Compound	Symmetry	Theory	Remark	Energy of formation [eV/atom]	experimental value
orthorhombic AuPdSn	Imm2, #44	r²SCAN+SOC	-	-0.2	-
monoclinic Si$_{4}$GeSn$_{3}$	Cm, #8	PET-OMat-S (machine-learned potential)	-	0.1	-
orthorhombic Sn$_{2}$S$_{3}$Te	Pmn2$_{1}$, #31	LDA	doubtful: it includes the strain energy of another functional's geometry	-0.3	-
Zr2HfN	Immm	PBEsol	-	-1.0	-
hexagonal Zr$_{3}$Rh$_{2}$PdAl$_{3}$	P$\bar{6}$2m, #189	r²SCAN	-	-0.9	-
tetragonal MnAg$_{2}$SnTe$_{4}$	I$\bar{4}$2m, #121	HSE06	-	-0.4	-
HfZr3Cu2	P4mm	HSE06	-	-0.1	-
orthorhombic Sn$_{3}$ZnO$_{4}$	Amm2, #38	HSE06	doubtful: it includes the strain energy of another functional's geometry	-1.2	-
HfTa2C2	Immm	HSE06	-	-0.8	-
Cu3In2Ge	P6/mmm	OFR2	-	0.0	-
B20 PtAl	P213	r²SCAN	-	-1.1	formation enthalpy = -47.95 kcal/mol (298 K)
monoclinic MgRuSn$_{2}$O$_{6}$	C2/m, #12	r²SCAN	doubtful: it relaxed to a cell whose proportions differ from the given one's by over 8%	-1.6	-
RbKSb2S4	C2	MACE-MPA-0 (machine-learned potential)	-	-0.7	-
trigonal Ca$_{2}$SnS$_{3}$	P$\bar{3}$m1, #164	LDA	-	-1.7	-
cubic Rb$_{2}$ZrI$_{6}$	Fm$\bar{3}$m, #225	r²SCAN	-	-1.6	-
ZnGeAs2	Pna21	r²SCAN+rVV10	-	-0.2	ZnGeAs2 (I-42d): formation enthalpy = -73.2 kJ/mol
hexagonal Nb$_{4}$ZnAlN$_{2}$	P$\bar{6}$m2, #187	HSE06	-	-0.7	-
tetragonal BaSrPt	I4mm, #107	LDA	-	-0.6	-
orthorhombic ReTiMo$_{2}$Te$_{8}$	Pmm2, #25	LDA	doubtful: it includes the strain energy of another functional's geometry	-0.2	-
trigonal CaMg$_{2}$As$_{2}$O$_{8}$	P$\bar{3}$, #147	HSE06	-	-2.2	-
tetragonal Ga$_{5}$P$_{3}$As$_{2}$	I$\bar{4}$m2, #119	PBEsol	-	-0.4	-
monoclinic Cu$_{2}$Ge$_{4}$Sb$_{5}$As	Cm, #8	PET-OMat-S (machine-learned potential)	-	0.1	-
tetragonal MgAu$_{2}$Al	P4/mmm, #123	PBEsol	-	-0.5	-
orthorhombic LiGaSn	Fmmm, #69	r²SCAN	-	-0.1	-
rhombohedral MnCaSe$_{2}$	R$\bar{3}$m, #166	optPBE-vdW	not the ground state	-1.2	-
hexagonal CaAgAs	P6$_{3}$mc, #186	SCAN+rVV10	-	-0.8	-
tetragonal Cu$_{2}$AgZn	P4/mmm, #123	r²SCAN+D3(BJ)-ATM	-	0.0	-
orthorhombic AgCuSn	Imm2, #44	PBEsol	-	0.1	-
trigonal BeCd$_{5}$Se$_{2}$Te$_{4}$	P3m1, #156	r²SCAN	-	-0.6	-
monoclinic SnGe$_{3}$	Cm, #8	HSE06	-	0.0	-
rhombohedral Ge$_{2}$BiNbO$_{6}$	R3, #146	rVV10	-	-1.7	-
orthorhombic In$_{2}$AlGaNSb$_{3}$	Pmm2, #25	r²SCAN+SOC	-	0.0	-